crystal & space group & system & functional & remark & result \\
\hline
4-atom Bi cluster on the bare ZrN(100) surface & - & lowest-energy structure lying parallel to the surface & r2SCAN+rVV10 & - & shortest Bi-Bi distance within the cluster 3.01 Å; shortest distance to a surface Zr atom 3.18 Å; net Bader charge on the cluster -1.60 e; net Hirshfeld spin moment on the cluster 0.0 μB; adhesion energy against the free cluster frozen in this shape (positive if bound) 5.85 eV \\
the reaction SiH2I2* → SiHI2* + H* on Ni/Si-terminated NiSi(111) precovered with 1.3 iPr-amd per nm² & - & 1.54 nm² cell, iPr-amd: N,N'-diisopropylacetamidinate & r2SCAN+rVV10//rev-vdW-DF2 & the same calculation in rev-vdW-DF2 missed its lab check on clean surfaces' barriers; an adsorbed state may be short-lived; the top lies below the separated reactants or products & activation barrier from the adsorbed reactant -0.10 eV \\
HfB2 & P6/mmm & interstitial Re & optB86b-vdW on r2SCAN geometries & not checked against measurements; may not be converged with the cell's size; it pushes an atom of B off its site & solution energy (against bulk Re) 11.79 eV \\
ZrSiO4 & I41/amd & Ce on Si's site & DFT-HSE06 & - & distance from the Ce atom to its nearest neighbour, O (charge +2) 1.98 Å; displacement of the Ce atom from the lattice site (charge +2) 0.61 Å; distance from the Ce atom to its nearest neighbour, O (charge 0) 1.96 Å; displacement of the Ce atom from the lattice site (charge 0) 0.68 Å; distance from the Ce atom to its nearest neighbour, O (charge -1) 2.09 Å; displacement of the Ce atom from the lattice site (charge -1) 0.77 Å \\
Al8SbAs7 & F-43m & Fe on Al's site, an ordered alloy, on the 16e site with 3 As + 1 Sb neighbours at a mean 2.49 Å, with the pure elements as reservoirs & DFT-HSE06 & a hybrid suits this metal reservoir poorly; not checked against measurements & formation energy with Fermi level in mid gap 1.49 eV; most stable charge with Fermi level in mid gap -1 e; formation energy with Fermi level at valence band top (charge 0) 1.54 eV; formation energy with Fermi level at valence band top (charge -1) 2.32 eV \\
one Zr atom on free-standing monolayer GaS with one S vacancy in the upper face & - & where it lands from above, in a periodic sheet of 63 atoms & r2SCAN+rVV10 & - & highest filled level relative to the vacuum (on the atom's side) -5.15 eV; lowest empty level relative to the vacuum (on the atom's side) -3.96 eV \\
bare Cu(110) & - & gain peak (mostly the antisymmetric C-H stretch of CH3 bonded to Si; the higher in wavenumber of 2 such) in the infrared difference spectrum (after less before, reacting groups only, field normal to the surface, 20 cm-1 line width) of the step SiMe3(NMe2) → SiMe3* + NMe2*, 1.1 nm² cell & r2SCAN+rVV10 & such values missed their lab check in r2SCAN+rVV10; the product may have lower forms & harmonic wavenumber 3090 cm-1 \\
reaction Co(iPr-amd)2(g) + 2/3 Si3H8(g) → CoSi2(s) + 2 CH3CH(CH3)NCCH2(g) + 2 CH3CN(g) + C2H4(g) + 17/3 H2(g) & - & iPr-amd: N,N'-diisopropylacetamidinate & r2SCAN+rVV10//rev-vdW-DF2 & this method missed its lab check, putting depositions too far uphill & electronic reaction energy 5.75 eV; reaction free energy with each gas at 1 bar (200 °C) -1.57 eV; reaction free energy with each gas at 1 bar (300 °C) -2.85 eV; reaction free energy with each gas at 1 bar (400 °C) -4.14 eV \\
amorphous HfO2 between TiN(001) electrodes & - & N atom (bonded to 3 Hf at 2.03 to 2.15 Å and 1 Ti at 2.14 Å; 0.1 Å from the defect's centre; 2.1 Å into the amorphous HfO2 from the electrode's outer plane) at an O vacancy (2.2 Å into the amorphous HfO2 from the electrode's outer plane) in a stack & LAK ΔSCF on r2SCAN geometries & atoms' shifts narrowly missed their lab check; one small model of the interface; the stack has a lower, rebuilt form; includes a wider rearrangement of the stack; atoms move off their sites & core-level N 1s binding energy (from the Fermi level, calibrated to one measured line) 396.75 eV; core-level N 1s binding-energy shift (relative to the mean line inside the electrode without the defect) -0.31 eV \\
the aqueous cleavage of the Si-O bond of SiF3-OSi(OH)3 (a cluster model of SiO2) by HF & - & 2 further explicit waters, etchant at 1 mol/L, associative path & PBE0-D3(BJ)/SMD//B3LYP-D4 & this method missed its lab check & Gibbs energy of the product complex relative to the separated reactants (25 °C) 16.1 kJ/mol \\
Mo(110) with no preadsorbed species & - & band of the antisymmetric Mo-N stretch of NH2 bonded to two Mo (one mode per cell) at the reacting site before the step NH2* → NH* + H* (earlier: NH2 is adsorbed alone), simulation cell of 1.1 nm² & DFT-PBEsol & such values missed their lab check in r2SCAN+rVV10 & harmonic wavenumber 344 cm-1 \\
beta-Ga2O3 & C2/m & Sn on Ga's site next to Zn on Ga's site, in its lowest form at each charge & HSEsol & the pair may not be bound; the supercell may bias an open shell's anisotropy; not checked against measurements & slope of the formation energy with tensile biaxial strain in the (001) plane (charge +2, Fermi level at the valence band top) -234 meV/%; slope of the formation energy with tensile strain under uniaxial stress along [100] (charge +2, Fermi level at the valence band top) -67 meV/% \\
ordered Mg0.125Zn0.875Se & #216 & substitutional molybdenum on the magnesium site (MoMg), alloy with ordered site occupancies & DD-RSH-CAM & - & distance from the Mo atom to its nearest neighbour, Se (charge +2) 2.41 Å; displacement of the Mo atom from the lattice site (charge +2) 0.02 Å; distance from the Mo atom to its nearest neighbour, Se (charge +1) 2.49 Å; displacement of the Mo atom from the lattice site (charge +1) 0.15 Å; distance from the Mo atom to its nearest neighbour, Se (charge -1) 2.57 Å; displacement of the Mo atom from the lattice site (charge -1) 0.18 Å \\
clean Ge(100)-p(2×2) with buckled dimers & - & C atom (bonded to 2 F and C, and to Ge of the surface; C-F 1.36 to 1.37 Å, C-C 1.50 Å, C-surface Ge 2.03 Å) of intact adsorbed hexafluorobutadiene, at a coverage of 0.78/nm² & r2SCAN+rVV10 & - & height above the adsorbate-free surface's top heavy atom 1.4 Å \\
iron-doped wurtzite AlN (8.33% of cation sites) & - & fully relaxed, single Al44Fe4N48 SQS, single domain & DFT-PBEsol & not checked against measurements; the gap is narrow, which makes responses unsure & elastic constant C11 362 GPa; elastic constant C12 137 GPa; elastic constant C13 113 GPa; elastic constant C33 341 GPa; elastic constant C44 104 GPa \\
wurtzite ZnO & - & substitutional platinum on the zinc site (PtZn), -1 charge state with 1 unpaired electron, Pt relaxed away from the lattice site, without free-carrier scattering, 1e20 defects per cm³, orientationally averaged & PBEsol (partly with r2SCAN force constants) + T-matrix and Boltzmann transport & the same calculation in r2SCAN missed its lab check on dopants that give free carriers; the defect's scattering is probably a little low; leaves out scattering by the defect's spin or reorientation & lattice thermal conductivity at 300 K (with only the defect's force-constant change) 24.1 W/(m K) \\
rearranged form of amorphous Al2O3 with F, then modified (O replaced by 2 F: 5.4 per nm²) & - & recoil ejection of AlF from the surface, kick along the outward surface normal applied to AlF as a unit, bridging ligands included, 1 Al-O, 3 Al-F and 1 F-Al surface bonds, Al 2.14 Å beneath the topmost atom, 1.11 nm² supercell, T = 0 K & RPBE on r2SCAN geometries & not checked against measurements; a learned potential made the glass & frozen-atom removal energy (to take neutral AlF far away with every atom frozen) 11.53 eV \\
rutile SnO2 & P42/mnm & F on O's site next to Ga on Sn's site, charge +1, spin 1/2, about Cs symmetry, nucleus: O with 1 Ga at 1.97 Å and 2 Sn at 2.09 to 2.10 Å, 2.77 Å from the atom with the most spin, mean of 2 alike & DD-PBE0 on HSE06 geometries & - & isotropic ¹⁷O hyperfine coupling a -4.11 MHz; axial ¹⁷O hyperfine coupling b (A∥ = a + 2b) -5.48 MHz; quadrupole coupling eQVzz/h of ¹⁷O 6.57 MHz; net spin on the atom (in its Voronoi cell) 0.029 electrons \\
polar Pca2₁ HfO2 containing Sc on 6.25% of cation sites together with compensating O-site vacancies on 1.56% of O sites & - & epitaxial constraint: polar phase (111), biaxial strain +2%, orientation of lowest energy for this phase, 1 SQS, Hf30Sc2O63 & r2SCAN+rVV10 & - & effective coordination number of Sc 6.0; mean bond length of Sc 2.142 Å; effective coordination number of Hf 6.6; mean bond length of Hf 2.137 Å; effective coordination number of O 3.4; mean bond length of O 2.138 Å \\
the gas-phase protolysis Ta(NH2)2Cl3 + NH3 → Ta(NH2)3Cl2 + HCl & - & - & ωB97M-V//ωB97X-D3(BJ) & this method missed its lab check on activation energies; the saddle lies below the separated products & activation enthalpy at 298 K (from separated reactants, singlet path) 35.9 kJ/mol \\
OH- and H-passivated Si(100)-2×1 with one of each per dimer, lined up on opposite sides of the dimer row & - & reaction O-H* + O-Sn(NMe2)3* → (O)2Sn(NMe2)2* + HNMe2 (later ligand exchange; following O-H* + Sn(NMe2)4 → O-Sn(NMe2)3* + HNMe2; the grafted Sn is bonded to one O of the surface), simulation cell of area 1.18 nm² & transition-state theory on HSE06-D3(BJ)//r2SCAN+rVV10 with a CCSD(T) cluster correction & r2SCAN+rVV10 missed its lab check on barriers; may be largely strain & log10 of the rate constant of crossing the barrier in s⁻¹ (100 °C) 7.5; log10 of the rate constant of crossing the barrier in s⁻¹ (200 °C) 8.6; log10 of the rate constant of crossing the barrier in s⁻¹ (300 °C) 9.2; log10 of the rate constant of crossing the barrier in s⁻¹ (400 °C) 9.7 \\
the gas-phase ligand exchange Rh(CH3)2Cl + Al(CH3)3 → Rh(CH3)3 + Al(CH3)2Cl & - & - & r2SCAN-D4//ωB97X-D3(BJ) & not checked against measurements & reaction enthalpy at 298 K -95.6 kJ/mol \\
interstitial Ti in amorphous Ta50Si20N30 & - & atom relaxed after insertion at the largest voids, unweighted mean over sites & RPBE on r2SCAN geometries & not checked against measurements; a learned potential made the glass; an estimate, as the glass settled further at some sites & solution energy (against bulk Ti) -0.88 eV \\
the reaction HCOOH* → HCOO* + H* on Ir(211) precovered with 1.6 hfac per nm² & - & 1.82 nm² cell, hfac: hexafluoroacetylacetonate & r2SCAN+rVV10//rev-vdW-DF2 & the same calculation in rev-vdW-DF2 missed its lab check on clean surfaces' barriers; the clean surface's cell may differ in width & energy of the transition state less that on the clean surface, both relative to the gas -0.21 eV \\
RuSi & Pm-3m & interstitial W & optB86b-vdW on r2SCAN geometries & not checked against measurements; it pushes an atom of Si off its site & solution energy (against bulk W) 7.71 eV \\
OH-terminated amorphous HfO2 (6.7 OH nm⁻²) & - & Si atom (bonded to 2 H, and to 2 O and 2 Hf of the surface) of intact adsorbed SiH2, at a coverage of 0.84/nm² & r2SCAN ΔSCF on r2SCAN+rVV10 geometries & its lab check passed, but had no case like this; one small patch, and a learned potential made the glass; at best metastable, as a reacted form is lower; a bond of the surface opens & core-level Si 2p3/2 binding energy (from the vacuum level of the adsorbate-free surface, calibrated to one measured line) 105.09 eV \\
α-cristobalite SiO2(101) with 4.9 single silanols per nm² & - & band of the O-H stretch of weakly hydrogen-bonded OH bonded to Si (the 2nd highest in wavenumber of 3 such; one mode per cell) at the reacting site after the step O-H* + HfI4 → O-HfI3* + HI, 1.6 nm² cell & DFT-PBEsol & not checked against measurements; the product may have lower forms & infrared intensity (per cell, field normal to the surface) 250 km/mol \\
amorphous In-Ga oxide (In:Ga = 1:1) & - & O atom (neighbours Ga at 1.83 Å (which has 5 O), Ga at 1.88 Å (5 O), Ga at 1.99 Å (6 O); 2.65 Å from the defect) at interstitial H (charge -1; as H on metal; nearest metals Ga at 1.5 Å, In at 2.3 Å, Ga at 3.2 Å, In at 3.3 Å and Ga at 3.3 Å) & DFT-r2SCAN & such values missed their lab check; a learned potential made the glass; usually not the lowest form at this charge & quadrupole coupling C_Q of ¹⁷O 4.37 MHz; field-gradient asymmetry η 0.68 \\
Ir/Hf(0001) (single adatom) & - & - & r2SCAN+rVV10 & this method missed its lab check on barriers; the program warned about an electronic state; the slab's magnetism may be an artefact & hopping diffusion barrier in the easiest direction 0.342 eV \\
reaction N2* → 2 N* on Al-terminated D023-ZrAl3(110) & - & - & r2SCAN+rVV10//rev-vdW-DF2 & the same calculation in rev-vdW-DF2 missed its lab check & activation barrier from the adsorbed reactant 0.28 eV; energy of the transition state relative to the gas-phase reactant -0.35 eV \\
splitting of surface-bound Si3H8 into adsorbed SiH3SiHSiH3 and one hydrogen adatom on the silicon-terminated (112) face of tetragonal WSi2 precovered with 8.0 chlorine atoms per square nanometer & - & A = 1.24 nm² & RPBE//rev-vdW-DF2 & the surface itself rearranges; the layer rearranges into a lower form than its reference; the layer has a lower arrangement that the search missed; counts from the reactant's rearranged layer; the top may be too high, as its layer is in a higher form than the reactant's; may include a further rebuilding of the surface; the reactant is unbound in this method, so this means little & activation barrier from the adsorbed reactant 2.31 eV \\
cleavage of SiH2I2* into SiHI2* + H* on a NiSi2(111) slab terminated by Si and pre-covered by 5.2 CH2CHCH2 per nm² & - & A = 1.15 nm² & harmonic transition-state theory on rev-vdW-DF2 & this method missed its lab check on clean surfaces' barriers; the surface itself rearranges; the layer has a lower arrangement that the search missed; the search may have missed a lower arrangement of the layer; the barrier may be too low, as DFT didn't follow the whole path & log10 of the forward rate constant in s⁻¹ (200 °C) 1.1; log10 of the forward rate constant in s⁻¹ (300 °C) 3.2; log10 of the forward rate constant in s⁻¹ (400 °C) 4.6 \\